First-principles data

crystal & space group & system & theory & substitution energy [eV] \\
\hline
2H-AlN & - & Ge-for-Al substitution, doped at 1 in 36, biaxially strained by +2.4% in the (0001) plane & SevenNet-l3i5+D3(BJ) (machine-learned potential) & 2.9 \\
ordered Na$_{0.5}$Li$_{0.5}$Sn$_2$As$_2$ & #2 & Sb-for-Sn substitution (site 1 of 2), 1 out of 12 & GGA-PBE & -0.1 \\